Simulation summary

When the reaction Ge-Ge + H2O → Ge-OH + H-Ge of one molecule with one Ge-Ge bond in amorphous GeSe (at one 2.56 Å bond picked as typical, with the attacked Ge bonded to 1 Se and 2 Ge, and the leaving Ge to 1 Se and 3 Ge at angles of 98°, 128° and 132° to the bond, with the molecule beside it, before it reacts) is calculated with r²SCAN+rVV10 (remark: a learned potential made the glass; other bonds change too), the distance from the attacked Ge to the leaving Ge is 2.56 Å, the distance from the attacked Ge to the molecule's O is 3.89 Å, the distance from the molecule's O to the transferred H is 1.00 Å and the distance from the leaving Ge to the transferred H is 4.17 Å.